Simulation summary

## dissociation of adsorbed CH3CH2CH3 into adsorbed CH3CH2CH2 and H on Ru(0001)
harmonic transition-state theory on rev-vdW-DF2 results
remark: this method missed its lab check on barriers
log10 of the forward rate constant in s⁻¹ (200 °C): 6.9
log10 of the forward rate constant in s⁻¹ (300 °C): 7.9
log10 of the forward rate constant in s⁻¹ (400 °C): 8.5
log10 of the backward rate constant in s⁻¹ (300 °C, per site at unit coverages): 5.6
log10 of the reaction probability per collision from the gas (300 °C): -3.8

## amorphous Ga2O3, O atom (bonded to 3 Ga; 3.55 Å from the defect) at an O vacancy (charge 0; the missing O was bonded to 3 Ga; nearest metals Ga at 1.6 Å, Ga at 1.6 Å, Ga at 1.9 Å, Ga at 3.4 Å and Ga at 3.5 Å)
r2SCAN results
remark: such values missed their lab check; a learned potential made the glass
quadrupole coupling C_Q of ¹⁷O: 5.42 MHz
field-gradient asymmetry η: 0.12

## h-BN-like AlN constrained to flat layers with 41.7% cation-site Sc forming continuous columns along [0001], stress-free, Al28Sc20N48 cell
LDA results
lattice constant a: 3.427 Å
lattice constant c: 4.297 Å

## H2 adsorbed on the clean Ti(0001) surface, coverage 0.84 per nm², intact
RPBE results
remark: the slab's magnetism is unchecked; at best metastable, as a reacted form is lower in r2SCAN+rVV10
shortest bond from adsorbate H to surface Ti: 2.01 Å

## HfSn in P213, r2SCAN structure
HSE06 + Boltzmann transport with a constant relaxation time results
remark: the same calculation in r2SCAN missed its lab check on Hall coefficients for a constant mean free path; the lattice has imaginary phonons at 295 K in one or more functionals
ordinary weak-field Hall coefficient at 295 K (negative if electron-like): 0.904 ×10⁻¹⁰ m³/C

## one Li atom on free-standing monolayer 1H-WS2 with one S vacancy in the upper face
r2SCAN+rVV10 results
remark: this method missed its lab check; the path crosses beside the opening
energy relative to the free atom (at the transition state for passing through): 2.94 eV
energy relative to bulk Li (at the transition state for passing through): 4.56 eV
energy relative to an adatom on the pristine sheet (at the transition state for passing through): 4.39 eV

## transition state of the gas-phase protolysis MoH2Cp2 + HCOOH → MoH2(HCOO)Cp + CpH, singlet path
ωB97X-D3(BJ) results
magnitude of the imaginary frequency: 239 cm-1
total Hirshfeld charge on the first reactant's atoms: 0.53 e

## hexagonal ZnO (P63mc) with H substituting for 6.25% of the O atoms (2.6×10²¹ cm⁻³), periodic array of neutral dopants, at the undoped r2SCAN lattice, site symmetry 3m, no spin-orbit coupling
LAK on r2SCAN geometries results
remark: not checked against measurements; another form is close in energy, and other methods may prefer it
Fermi level above the conduction band edge (undoped host with as many electrons in rigid bands): 1.737 eV
density of states at the Fermi level (undoped host with as many electrons in rigid bands): 3.3e+21 per eV per cm³

## freestanding HfO2 membrane with (001) faces and 6 cation layers, derived from the polar oIII polymorph (Pca2_1), polar axis c, at -3% biaxial strain, bare, faces named by its polarization as cut
one-shot HSE06 on r2SCAN+rVV10 orbitals and geometries results
remark: not checked against measurements
energy of the equally strained crystal that it was cut from relative to the bulk monoclinic (P21/c) phase without strain: 175.8 meV per cation

## P solute at the bcc Mo Σ7 (321)[-111] STGB, substituting for Mo, 2.69 solute atoms per nm²
PBEsol + Landauer transport results
remark: the same calculation in r2SCAN missed its lab check on pure metals' clean boundaries; the solute changed the boundary's structure; may not be converged
specific resistance added to the clean boundary's: 0.24 fΩ m²
specific resistance: 0.978 fΩ m²
mean electron reflection probability: 54.7 %
Landauer conductance per area: 0.5587 ×10¹⁵ S/m²

## HCl adsorbed on Si-terminated MnP-type RhSi(011) (axes b < a < c)
rev-vdW-DF2 results
Cl-H bond length within the adsorbate: 1.34 Å

## gaseous GeMe2(OMe), name: methoxodimethylgermanium
binary-encounter-Bethe (BEB) theory on Hartree-Fock orbitals with an ωB97M-V threshold results
remark: not checked against measurements
total electron-impact ionization cross section at 50 eV: 12.7 Å²
total electron-impact ionization cross section at 70 eV: 13.5 Å²
total electron-impact ionization cross section at 100 eV: 13.1 Å²
total electron-impact ionization cross section at 200 eV: 10.4 Å²
total electron-impact ionization cross section at 500 eV: 6.08 Å²
total electron-impact ionization cross section at 1000 eV: 3.68 Å²

## anatase polymorph of TiO2 with 1 O-site vacancy and substitution of 2 Ti by Y per 16 formula units, lowest arrangement found, stress-free, space group P1, the ideal anatase cell's axes a ≤ b
PBEsol results
remark: the same calculation in r2SCAN+rVV10 missed its lab check; the anatase cell is probably only metastable; functionals disagree on whether it's polar; the cell is polar, so this may be a frozen ferroelectric's response
soft-mode frequency along a: 142 cm-1
soft-mode frequency along b: 171 cm-1
soft-mode frequency along c: 296 cm-1
soft-mode share of the ionic permittivity along a: 0.12
soft-mode share of the ionic permittivity along b: 0.10
soft-mode share of the ionic permittivity along c: 0.10

## an interstitial O2 molecule in amorphous In-Ga-Zn oxide (In:Ga:Zn = 4:1:1), at a site beside a void where it rests at charge 0 as a triplet O2 molecule, with O bonded to no metal, and O bonded to In at 2.48 Å
HISS results
remark: a learned potential made the glass; not checked against measurements, and a related check on crystals missed; one site in one model; includes a lasting rearrangement of the glass
transition level below conduction band (0/-2): 0.93 eV
transition level below conduction band (0/-1): 1.12 eV
transition level below conduction band (-1/-2): 0.74 eV

## gaseous CoF2(OH)⁺, sextet, cation of: difluoro(hydroxo)cobalt
r2SCAN-D4//ωB97X-D3(BJ) results
remark: the quartet is spin-contaminated, so the true gap may differ much; a ground state's spin is unsure
electronic energy of the quartet relative to the sextet: 0.26 eV

## gas-phase dissociative ionization e⁻ + nPrNH2 → C2H5 + CH2NH2⁺ + 2 e⁻, parent molecule: propylamine
ωB97M-V//ωB97X-D3(BJ) results
thermochemical threshold energy at 0 K: 9.64 eV

## CHNH(a) → CH(a) + NH(a), NiAl(110), Al/Ni termination
r2SCAN+rVV10//rev-vdW-DF2 results
remark: not checked against measurements
reaction energy (each species adsorbed separately): -0.37 eV

## polar orthorhombic (Pca21) ZrO2 with Sr on 3.12% of the cation sites and Mo on 3.12% of the cation sites, stress-free, one quasi-random Zr30SrMoO64 cell, single domain, axis 1 the long one and 3 along the polarization as counted from fluorite
r2SCAN+rVV10 results
clamped-ion piezoelectric constant e33: 0.65 C/m²
internal-strain part of the piezoelectric constant e33: -2.64 C/m²
clamped-ion elastic constant C33: 418 GPa

## (110)-cut slab of B1-MgO (Fm-3m) with 16 cationic layers and vacuum on both sides, bare
r2SCAN+rVV10 results
remark: not checked against measurements
spacing between cation layers 7 and 8 (counted from the surface, mean of both faces): 1.479 Å
spacing between cation layers 8 and 9 (counted from the surface, mean of both faces): 1.482 Å

## gas-phase reaction CH3CH2OH → CH2OH + CH3
a collision-limit estimate on CCSD(T)//PBE0-D3(BJ) with Lindemann falloff results
remark: not checked against measurements
log10 of an upper bound on the rate constant in s⁻¹ (300 °C, in 100 Pa of N2): -14.6

## cyclic surface species [CCHCHCHCH] on the Si termination of NiSi2(111)
rev-vdW-DF2 results
shortest bond from adsorbate C to surface Si: 1.90 Å
shortest bond from adsorbate C to surface Ni: 2.07 Å
longest C-C bond length within the adsorbate: 1.52 Å
longest C-H bond length within the adsorbate: 1.10 Å

## a-SiO2 slab with 4.1 surface OH per nm², (cyclopentadienyl)tris(dimethylamido)hafnium adsorbed on a full inhibitor layer of butyl(dimethylamino)dimethylsilane (bound by SiMe2(nBu)(NMe2) + H* → SiC6H15* + C2H7N; 2.1 per nm²), less one molecule per cell,, 1.45 nm² cell
transition-state theory on HSE06-D3(BJ)//r2SCAN+rVV10 results
remark: not checked against measurements; one patch of a glass that a learned potential made; the slab has a lower form; with estimated vibrations
Arrhenius activation energy of molecular desorption (250 °C): 0.99 eV
log10 of the rate constant of molecular desorption in s⁻¹ (150 °C): 7.3
log10 of the rate constant of molecular desorption in s⁻¹ (250 °C): 9.6
log10 of the rate constant of molecular desorption in s⁻¹ (350 °C): 11.1

## m-Hf0.5Zr0.5O2 (111) slab in vacuum (P21/c, 5 cation layers), Hf and Zr in alternate planes, with 1 H2O taken up on each face per 49 Å² cell
LDA on r2SCAN+rVV10 geometries results
remark: not checked against measurements
energy relative to the bulk monoclinic (P21/c) phase and free H2O at 0 K: 277.2 meV per cation

## cubic Y2O3 in Ia-3, Er on Y's site, on the 24d site with 6 O neighbours at a mean 2.28 Å
r2SCAN results
remark: this charge state isn't settled; may be far off, from a poor partition
Bader charge of the Er atom (defect charge +2): 2.14 e
Bader charge of the Er atom (defect charge -1): 2.09 e

## Si3N4 with an amorphous structure, reaction Si-N + HF → Si-F + H-N of one molecule with one Si-N bond, at one 1.74 Å bond picked as typical, with the attacked Si bonded to 4 N, and the leaving N to 3 Si at angles of 109° and 130° to the bond
r2SCAN on r2SCAN+rVV10 geometries results
remark: the same calculation in r2SCAN+rVV10 missed its lab check on reaction energies; a learned potential made the glass; the molecule splits at another bond first; the attacked bond doesn't fully break
reaction energy (from the free gas and the empty glass, negative if favourable): 0.40 eV

## anatase TiO2 with beryllium replacing 1 of the titanium atoms and 1 beryllium interstitial in every 16 formula units, lowest arrangement found, stress-free, space group P1, the ideal anatase cell's axes a ≤ b, single domain at 0 K and fixed strain
LDA results
remark: the same calculation in r2SCAN+rVV10 missed its lab check; the cell is polar, so this may be a frozen ferroelectric's response
permittivity between fields of ±1 MV/cm (along b): 48.2
polarization induced by 1 MV/cm (along b, in the stiffer sense): 4.15 μC/cm²
energy density stored at 1 MV/cm (along b, in the stiffer sense): 2.06 J/cm³
polarization induced by 1 MV/cm (along b, in the softer sense): 4.20 μC/cm²
energy density stored at 1 MV/cm (along b, in the softer sense): 2.09 J/cm³

## the aqueous conversion of [WO2(HPO4)(H2PO4)(OH)(H2O)]²⁻ (distorted octahedral, singlet, ligand bound by 2 phosphoryl O, protonated at phosphoryl O ×3) to [WO2(H2PO4)(PO4)(H2O)]²⁻ (octahedral, singlet, ligand bound by 3 phosphoryl O, protonated at phosphoryl O ×2), balanced by liquid water; ligand, in any protonation state: phosphate
LC-ωPBE-D3(BJ)/SMD//B3LYP-D4 with no outer waters results
remark: not checked against measurements
standard Gibbs energy change at 25 °C: 15.6 kJ/mol

## wurtzite gallium(III) nitride, P replacing Ga (P_Ga), charge +2, C3v symmetry, local vibrational mode: the 2nd highest of 5, mainly a stretch of N-P, degenerate
PBEsol at r2SCAN's lattice results
harmonic wavenumber: 778 cm-1

## gas-phase reaction CH3C(O)OH + SiH(OSiH3)3 → H2 + Si(OSiH3)3(OC(O)(CH3)), second reactant: a molecular model of a hydride; surface modeled: silica
ωB97X-D3(BJ) results
reaction entropy at 298 K and 1 bar: -61.5 J/(mol K)
zero-point contribution to the reaction enthalpy: -19.4 kJ/mol

## *Ir(C2H5)F5 + *H → *IrF5 + *C2H6 on the mixed Al/Ir-terminated IrAl(110) surface
optB88-vdW//rev-vdW-DF2 results
remark: the same calculation in rev-vdW-DF2 missed its lab check; only an estimate, as no saddle converged
activation barrier from the separately adsorbed reactants: 1.09 eV

## gaseous CO, name: carbon monoxide
PBE0-D3(BJ)//ωB97X-D3(BJ) results
vertical ionization energy: 14.00 eV
adiabatic ionization energy: 13.98 eV

## dissociation of adsorbed CH3NC(CH3)O into adsorbed CH3C(O)NCH2 and H on Rh(111)
optB88-vdW//rev-vdW-DF2 results
remark: the same calculation in rev-vdW-DF2 missed its lab check
activation barrier from the adsorbed reactant: 0.77 eV